Computed values

formula; space group; case; functional; remark; result
rhombohedral ordered Mg0.5Cd0.25Zn0.25O; #160; -; PET-OMAD-S (machine-learned potential); -; "c44 75.44 GPa; Hill-averaged Poisson ratio 0.277; longitudinal wave speed c_L in a polycrystal 6.698 km/s; aggregate shear-wave velocity V_S 3.720 km/s; elastic-constant Debye temperature T_D 566.4 K"
K4H4TeS3; P1; -; DFT-r2SCAN; -; calculated minimum direct band gap 1.635 eV
trigonal Ca2Li3; #164; -; HISS; -; V/N 32.0 Å^3/atom
NiAs-type NbS; #194; uniaxial strain ∥ [1-100]: -1%; DFT (LDA); -; "DOS near E_F (about ±0.2 eV) 0.627 states/eV per atom; ⟨v_F⟩ 5.325 10⁵ m/s; elastic strain energy 0.866 meV per atom; σ (uniaxial, tension positive) -1.997 GPa"
Cd2SnO4; Pbam; +1.2% biaxial strain in the (100) plane; MACE-MPA-0 (machine-learned potential); without LO-TO splitting; top zone-centre optical mode 571 cm⁻¹
tetragonal WAgGa2; #123; -; DFT-PBEsol; -; V/N 15.4 Å^3/atom
rhombohedral SrIn2SnO6; #148; -; r²SCAN+D3(BJ); doubtful; hole effective mass m_h* harmonically averaged over directions 2.429 m0
trigonal MgPb3Sn2Se6; #156; [11-20], [1-100] shear strain component = +1.8%; HISS; -; calculated E_gap 0.34 eV